Simulation summary

r2SCAN+rVV10 predicts that beryllium-doped ZrO$_2$ in the polar Pca2_1 phase, Be on 3.12% of cation sites with compensating V_O on 1.56% of O sites (clamped to the polar phase's (001) plane at 0% biaxial strain, in its own lowest orientation, one quasi-random Zr31BeO63 cell) has an effective CN of Be of 3.0, a mean bond length around Be of 1.565 Å, an effective CN of Zr of 6.6, a mean bond length around Zr of 2.141 Å, an effective CN of O of 3.3 and a mean bond length around O of 2.115 Å.
rev-vdW-DF2 gives AlI3 adsorbed on Al-terminated θ-CuAl2(001) precovered with 2.2 acac per nm² (1.83 nm² cell, acac: acetylacetonate) (remark: this method missed its lab check on clean surfaces; the layer rearranges into a higher form than its reference, and a lower one may exist; an adsorbed state may be short-lived; the layer has a lower arrangement that the search missed; the clean surface's cell may differ in width) a weakening of adsorption relative to the clean surface (positive if weaker) of 0.84 eV.
DFT (r2SCAN) gives one Ge interstitial in phosphorus-doped silica glass with one P per eight Si (charge +1, mean over cells' lowest sites) (remark: the glass is a bond-switching model) a Bader charge of Ge of 0.81 e and a net spin magnetization of 1 μ_B.
r2SCAN on HSE06 geometries gives a Cd$_{\mathrm{Zr}}$ center in m-ZrO$_2$ (charge -1, spin 1/2, about C1 symmetry, nucleus: O with 2 Zr at 1.99 to 2.06 Å and 1 Cd at 2.16 Å, 2.77 Å from the atom with the most spin) (remark: this charge is never the stable one) a ¹⁷O quadrupolar coupling constant C$_Q$ of -1.47 MHz and an atomic spin population (Voronoi partitioning) of 0.044 electrons.
hybrid DFT (HSE06) predicts that Li on B's site in Al7BN8 [Cm] (an ordered alloy) has a maximum stable charge state of 4 e and a lower limit of the stable charge states of -2 e.
transition-state theory on rev-vdW-DF2//r2SCAN+rVV10 predicts that the reaction SiCl4 → SiCl3* + Cl* (dissociative adsorption) on unpassivated Co(0001) surface (0.84 nm² cell) (remark: r2SCAN+rVV10 missed its lab check on barriers) has a log₁₀ of the rate of crossing the barrier from the gas, per free site, in s⁻¹, at p = 1 Torr and T = 100 °C of 0.6, a log₁₀ of the rate of crossing the barrier from the gas, per free site, in s⁻¹, at p = 1 Torr and T = 200 °C of 0.9, a log₁₀ of the rate of crossing the barrier from the gas, per free site, in s⁻¹, at p = 1 Torr and T = 300 °C of 1.1, a log₁₀ of the rate of crossing the barrier from the gas, per free site, in s⁻¹, at p = 1 Torr and T = 400 °C of 1.3, a log10 of the rate constant in s⁻¹ from the adsorbed state at 100 °C of 6.5 and a log10 of the rate constant in s⁻¹ from the adsorbed state at 200 °C of 7.8.
ωB97X-D3(BJ) predicts that the gas-phase abstraction Mo((CH3)3CN)2Cl2 + SiCl3 → Mo((CH3)3CN)2Cl + SiCl4 has a net atomic charge of Mo in the first product by Hirshfeld partitioning of 0.64 e, an interatomic distance R(Si-Cl) of the newly created bond in the second product of 2.02 Å, a Si–Cl Mayer bond order in the second product (new bond) of 1.25 and a Si Hirshfeld charge (product 2) of 0.34 e.
B3LYP-D4/C-PCM predicts that the second intermediate in the aqueous cleavage of the Ga-O bond of Ga(OH)2(H2O)-OSi(OH)3 (a cluster model of a silicate of Ga) by HF (3 further explicit waters, etchant at 1 mol/L, a path on which the metal first binds the new group; at this point: with the bond whole and a new group other than water on the metal) has an internuclear distance of the scissile Ga–O bond to the leaving group of 2.064 Å, a Ga–F bond distance (new bond) of 1.825 Å and an angle subtended at the central atom by the added group and the leaving group of 90 degrees.
DD-PBE0 on HSE06 geometries gives a N$_{\mathrm{C}}$-B$_{\mathrm{C}}$ pair in C [Fd$\bar{3}$m, #227] (charge -1, spin 1/2, about Cs symmetry, nucleus: B with 1 N at 1.52 Å and 3 C at 1.57 to 1.59 Å, part of the defect, 2.73 Å from the atom with the most spin) a ¹¹B isotropic HFCC of -2.35 MHz, a ¹¹B anisotropic hyperfine constant b (A∥ = a + 2b) of 1.39 MHz, a ¹¹B quadrupolar coupling constant C$_Q$ of 1.08 MHz and an atomic spin population (Voronoi partitioning) of 0.000 electrons.
LAK on r2SCAN geometries gives an O atom (bonded to 3 In; 2.99 Å from the defect) at an O vacancy (charge 0; the missing O was bonded to 2 In and 1 Ga; nearest metals In at 1.6 Å, Ga at 1.6 Å, In at 2.3 Å, In at 3.2 Å and Ga at 3.5 Å) in amorphous InGaO_x (In/Ga = 3/1) (remark: such values missed their lab check; a learned potential made the glass) a nuclear quadrupole coupling constant C_Q of ¹⁷O of 4.72 MHz.
DFT (r2SCAN) predicts that a Zn atom (bonded to 4 O at 1.96 to 2.06 Å) in amorphous phase of In-Ga-Zn-O with 5:1:6 cation stoichiometry (defect-free, quenched sample 6) (remark: such values missed their lab check; a learned potential made the glass) has a C_Q(⁶⁷Zn) of 20.6 MHz and a quadrupole asymmetry parameter η of 0.32.
PBEsol on HSE06 geometries predicts that a Ge$_{\mathrm{Al}}$-B$_{\mathrm{Al}}$ pair in wurtzite AlN (charge 0, spin 1/2, about C1 symmetry, nucleus: Ge with 4 N at 1.95 to 2.08 Å, part of the defect and with the most spin) (remark: this charge is never the stable one; the isotropic part lacks core polarization) has an a$_{iso}$(⁷³Ge) of -543 MHz and an anisotropic ⁷³Ge hyperfine coupling constant b (A∥ = a + 2b) of -6.10 MHz.
hybrid DFT (HSE06) predicts that Si on Hf's site near the interface of monoclinic HfO2(001) on amorphous SiO2 (1.3 Å into the monoclinic HfO2 from interface 1, at a site bonded to 7 O) (remark: one site in one model) has a net spin moment, q = +2 of 0.00 μ_B, a shortest interatomic distance from the Si atom to a bonded neighbour, O, charge state +2 of 1.692 Å and an IAO charge of the Si atom, charge state +2 of 1.68 e.
PBEsol ΔSCF on r2SCAN+rVV10 geometries gives a C atom (bonded to H, C and 2 Co) of intact adsorbed dicobalt hexacarbonyl tert-butylacetylene on bare monoclinic HfO2(-111) (coverage 0.76 per nm²) (remark: not checked against measurements; at best metastable, as a reacted form is lower) a core-level C 1s binding-energy shift (relative to C bonded to H, C and 2 Co in gaseous CCTBA) of -1.35 eV.
DFT (r2SCAN) predicts that a V$_{\mathrm{O}}$-Zr$_{\mathrm{Sc}}$ pair in cubic Sc$_2$O$_3$ (in its lowest form at each charge) (remark: the supercell may bias an open shell's anisotropy; not checked against measurements) has a lowest eigenvalue of the elastic dipole tensor in charge state 0 (positive for lattice expansion) of 0.9 eV, a second-largest principal component of the elastic dipole tensor for charge state 0 (positive if the defect expands the lattice) of 2.3 eV and a P$_1$ in the 0 charge state (elastic dipole principal values ordered P$_1$ ≥ P$_2$ ≥ P$_3$, positive for dilatation of the crystal) of 4.1 eV.
DFT (r2SCAN) gives an O atom (bonded to 1 In and 3 Zn; 2.81 Å from the defect) at an O vacancy with one H 3.2 Å away (charge -1; as H on metal; the missing O was bonded to 4 Zn; the metals nearest to the vacant site are Zn at 1.5 Å, Zn at 1.6 Å, Zn at 2.0 Å, Zn at 2.7 Å and Zn at 3.2 Å) in amorphous InZnO_x (In/Zn = 1/3) (remark: not checked against measurements; a learned potential made the glass; it may ionize in a larger cell; metals trap two of the electrons, and in HSE06 such forms are almost never as stable as charge +1; without the cell's charged background, about 0.2 eV higher per unit of positive charge; with the core hole its sign may differ) an O 1s BE shift (initial state only) vs. mean O BE of the defect-free film of 0.10 eV and an initial-state ΔBE(O 1s) vs. the same atom without the defect of -0.06 eV.
DFT (r2SCAN) gives an O atom (bonded to 2 In, 1 Ga and 1 Zn; to 1 In, 1 Ga and 1 Zn without the defect; 2.68 Å from the defect) at an O vacancy holding two H (charge +2; as one H on metal and a hydroxyl; the missing O was bonded to 1 In, 1 Ga and 2 Zn; nearest metals Zn at 1.9 Å, Zn at 2.0 Å, Ga at 2.2 Å, In at 2.4 Å and Ga at 3.5 Å) in amorphous phase of In-Ga-Zn-O with 1:4:1 cation stoichiometry (remark: such values missed their lab check; a learned potential made the glass; the structure isn't a minimum in HSE06; the sign means little, as η is near 1) a nuclear quadrupole coupling constant C_Q of ¹⁷O of 3.88 MHz and a quadrupole asymmetry parameter η of 0.90.
PBEsol ΔSCF on r2SCAN+rVV10 geometries gives an O atom (in C6H14O3V; bonded to C and V; accepting an H bond from O; one of 2 alike) of the adsorbed product of the step O-H* + VO(OiPr)3 → O-VO(OiPr)2* + iPrOH on hydroxylated α-Al$_2$O$_3$(0001) surface with 15.3 bridging OH groups per nm² (coverage 0.73 per nm²) (remark: not checked against measurements; the product may have lower forms) a core-level O 1s binding-energy shift (relative to O bonded to C and V in gaseous VO(OiPr)3) of -0.85 eV.
ωB97M-V/C-PCM//B3LYP-D4 gives the aqueous cleavage of the Si-O bond of Si(OH)2-O in the ring Si(OH)2O(SiH2O)4 (a cluster model of SiO2) by HF with H3PO4 (3 further explicit waters, etchant at 1 mol/L, its parts already together, associative path) (remark: this method missed its lab check; the change with temperature is unreliable) a log10 of the pseudo-first-order Eyring rate constant per bond in s⁻¹ at 80 °C and 1 mol/L preassociated etchant of 4.2 and a log10 of the pseudo-first-order Eyring rate constant per bond in s⁻¹ at 160 °C and 1 mol/L preassociated etchant of 3.7.
rev-vdW-DF2 gives NH3 adsorbed on Rh(211) precovered with 1.7 (MeCp) per nm² (1.78 nm² cell) (remark: the layer has a lower arrangement that the search missed) a Bader net charge Q$_{ads}$ of 0.15 e, an adsorption-induced work function change of -0.37 eV and a maximum harmonic vibrational wavenumber of the adsorbate of 3441 cm⁻¹.
DFT (PBEsol) predicts that the band of the C-C stretch of CH bonded to two C and Pt (mixed with the bend of CH bonded to two C and Pt; C-C stretch of CH3 bonded to C; the highest in wavenumber of 3 such; one mode per cell) at the reacting site after the step Pt(MeCp)Me3 → Pt(MeCp)Me2* + Me* on Ru(0001) with hcp-site O at one-quarter-monolayer coverage in a (2×2) arrangement (1.0 nm² cell) (remark: not checked against measurements; the product may have lower forms) has an IR intensity per cell from the dynamic dipole normal to the surface of 15 km/mol.
rev-vdW-DF2 predicts that the reaction Zr(N(CH3)2)4(g) + 3/2 [AlI3]2(g) + 5/2 H2(g) → ZrAl3(s) + 4 CH3NCH2(g) + 9 HI(g) (remark: this method missed its lab check, putting depositions too far uphill) has a ΔE$_{el}$ for the reaction of 14.22 eV, a Gibbs free energy of reaction at 200 °C and 1 bar partial pressure of each gas of 7.84 eV, a Gibbs free energy of reaction at 300 °C and 1 bar partial pressure of each gas of 6.71 eV and a Gibbs free energy of reaction at 400 °C and 1 bar partial pressure of each gas of 5.58 eV.
harmonic transition-state theory on optB88-vdW//rev-vdW-DF2 predicts that the reaction MoH2Cp2* → MoH2(cyclo[CCHCHCHCH])(Cp)* + H* on Mo(321) precovered with 10.8 NH per nm² (1.67 nm² cell) (remark: the same calculation in rev-vdW-DF2 missed its lab check on clean surfaces' barriers; may be too fast, as any rise to the separated fragments isn't counted) has a log10 of the reactive sticking coefficient at 300 °C, neglecting site blocking by the layer of -9.3.
PBEsol on r2SCAN+rVV10 geometries predicts that a free-standing slab model of the anatase (I41/amd) TiO$_2$ (101) surface containing 6 cation layers (2×1 cell, bare, doped with 1 Ca for Ti and 1 O vacancy per 39 Å² cell, dopants in the middle layers) (remark: not checked against measurements) has a solution energy (taking up rock-salt CaO and giving off rutile TiO2) of 1.273 eV per Ca and a magnitude of the doping-induced change in the vacuum-level step of 0.04 eV.
rev-vdW-DF2 predicts that the reaction SiCl4* → SiCl3* + Cl* on Ru/Si-terminated CsCl-type RuSi(110) precovered with 6.2 CO per nm² (0.97 nm² cell) (remark: this method missed its lab check on clean surfaces' barriers; DFT didn't follow the whole path) has a barrier height from the adsorbed reactant to the transition state of 1.12 eV and an apparent activation barrier, referenced to the gas-phase reactant of 0.68 eV.
PBEsol on r2SCAN geometries gives Na dissolved in TiC [Fm$\bar{3}$m, #225] (rich limits set by the pure elements or spontaneous vacancies, ignoring other compounds) (remark: not checked against measurements) an equilibrium activation energy for diffusion by the interstitial mechanism, relative to its most stable site (Ti-rich limit) of 3.78 eV and an equilibrium activation energy for diffusion by the interstitial mechanism, relative to its most stable site (C-rich limit) of 4.45 eV.
DD-PBE0 on HSE06 geometries predicts that an O$_{\mathrm{i}}$-Sc$_{\mathrm{Si}}$ pair in 4H-SiC (4H polytype, charge +1, spin 1, on the quasi-cubic site of Si, about C1 symmetry) (remark: such values missed their lab check; the ground state is unsure; not corrected for spin contamination; D's sign means little) has an electron spin dipole-dipole part of the fine-structure parameter D of 1265 MHz and a spin-spin ZFS parameter abs(E$_{SS}$) of 373 MHz.
DFT (LDA) predicts that Ba,W co-doped antipolar orthorhombic Pbca ZrO$_2$ with 3.12% Ba and 3.12% W on the cation sites (stress-free, one quasi-random Zr30BaWO64 cell) (remark: not checked against measurements) has a shortest edge length of the pseudo-cubic unit cell of 5.005 Å, an intermediate axis length of the pseudocubic unit cell of 5.048 Å and a pseudocubic long-axis length of 5.224 Å.
r2SCAN+rVV10 gives a free-standing (-111) film of 6 cation layers cut from monoclinic (P21/c) ZrO2 (bare, doped with 1 Y for Zr and 1 interstitial H per 44 Å² cell, dopants in the outermost cation layer) (remark: not checked against measurements; the k-mesh can miss a band edge) an ionisation energy at the face closer to the dopants of 6.01 eV, an IP (far surface) of 6.84 eV, an E$_{vac}$ − E$_{CBM}$ at the surface near the dopants of 2.12 eV, an E$_{EA}$ at the face opposite the dopant side of 2.96 eV and a theoretical band-gap energy (counting any surface states) of 3.9 eV.
r2SCAN + transition-state theory gives an O vacancy in amorphous In-Ga-Zn oxide (In:Ga:Zn = 2:1:2) (161-atom sample no. 1) (remark: a learned potential made the glass; not checked against measurements; corrected for the glass's own relaxation) a log10 of the defect diffusivity in cm²/s, charge +2, 100 °C of -20.0 and a log10 of the defect diffusivity in cm²/s, charge +2, 200 °C of -15.7.
RPBE//rev-vdW-DF2 predicts that the surface reaction SiH$_2$I$_2$* → SiH$_2$I* + I* on silicon-terminated CoSi$_2$(111) precovered with 1.3 iPr-amd/nm² (1.49 nm² cell, iPr-amd: N,N'-diisopropylacetamidinate) has a reverse barrier height, E$_b$,rev, from products at infinite separation on the surface of 1.64 eV and an apparent activation barrier, referenced to the gas-phase reactant of 1.83 eV.
rev-vdW-DF2 gives the reaction Ti(CH$_3$)Cl$_3$* + AlI$_2$* → Ti(CH$_3$)Cl$_2$* + AlClI$_2$* on the Al-terminated Al$_3$Ti(110) surface (remark: this method missed its lab check) an activation barrier from reactants adsorbed at infinite separation of 0.45 eV.